DFT results

Formula, Symmetry, Theory, Remark, Result
Cu₂BeSiSe₄, I-4, DFT (PBEsol), -, total magnetic moment per atom 0.0 μB per atom
Ga₂As₂H₂ICl, P3m1, "r²SCAN with independent particles and HSE06's gap, at long wavelengths", -, long-wavelength birefringence in the independent-particle approximation 0.260; index of refraction n(λ → ∞) at the independent-particle level 2.42
ZnSc6S4, Cmcm, "r²SCAN, for the best-conducting or the mean polarisation", above a zero of ε1 at 2.55 eV that is too damped to count, energy of the lowest-lying plasmon mode for the most conducting or the mean polarization 18.05 eV
ScHf₂Ir₂PtSnBiTe, Imm2, DFT (r2SCAN), with spin-orbit coupling, ΔE vs. competing phases 96 meV/atom